Calculated properties

## B₂CFe₂Y (I4/mmm)
r²SCAN results
absolute value of eQV_zz/h at the boron nucleus: 1.49 MHz
highest NQR transition frequency for B: 0.747 MHz
C-site Vzz: -2.50 ×10²¹ V/m²
EFG asymmetry (C): 0.00